Formula, Symmetry, System, lab value, Method, Remark, Result
Ag2CuSn, P3m1, at 10 GPa, -, r2SCAN, -, mean Fermi speed 9.862 10⁵ m/s
WPbSe4, P2/m, -, -, r2SCAN+rVV10, -, average DOS within approximately ±0.2 eV of the Fermi level 0.323 states/eV per atom
NbTaO5, P21/m, +2.4% uniaxial strain along [010], -, PBE, doubtful, conduction-band effective mass 0.42 m_e
ZrSnO3, R3m, -0.5% biaxial strain in the (0001) plane, -, PET-MAD-S 1.6+D3(BJ) (machine-learned potential), -, energy relative to the unstrained structure 0.600 meV atom⁻¹; ⟨σ∥⟩ (tension positive) -1.329 GPa
Ga6N5P, P3m1, -, -, PET-MAD-S 1.6 (machine-learned potential), -, V/N 13 Å³ per atom
SrSeS, Cc, -, -, PBE0@PBE, -, computed bandgap energy 2.5 eV
cesium hexachlorogermanate (Cs2GeCl6), Fm-3m, -1.5% biaxial strain in the (001) plane, -, PBE, -, computed min. direct gap 2.137 eV
AlBiO3, R3m, -, -, r2SCAN, -, conduction-band effective mass 0.32 m_e
ordered Ge0.25Si0.75O2, C2/m, +1% biaxial strain in the (001) plane, -, PBEsol, -, largest O–ligand distance in the first coordination shell 1.902 Å; εzz (z normal to the (001) plane) -0.943 %
YZn2Si2, P-3m1, -, -, PET-OMat-S (machine-learned potential), -, elastic stiffness constant C11 137.0 GPa; elastic stiffness constant C12 40.85 GPa; elastic stiffness constant C13 54.35 GPa; elastic stiffness constant C33 113.3 GPa; elastic stiffness constant C44 -13.57 GPa
ordered In0.2Al0.8Sb, R3m, at 1 GPa, -, PET-OMat-S (machine-learned potential), -, V/N 31 Å³ per atom
TaNaS3, R3c, -, -, PBEsol, -, mass density 4.805 g cm⁻³; mean nearest-neighbor separation 2.407 Å; a-axis length 6.629 Å; c 16.35 Å; mean distance d_avg of the 2 nearest atoms from the S site 2.434 Å
aluminum arsenide (AlAs), -, -, bulk modulus 74 GPa (zincblende), PBEsol, -, bulk modulus B 72 GPa
tin tetrachloride (SnCl4), P2/c, -, -, r2SCAN+D3(BJ), doubtful, directional harmonic mean hole mass ⟨1/mh*⟩⁻¹ 1.979 m_e
Na2PNO6, Pm, -, -, SevenNet-0 (machine-learned potential), -, V/N 15 Å³ per atom
Mg4P2Se, P4/mmm, -, -, LDA, -, ΔHf -0.5 eV per atom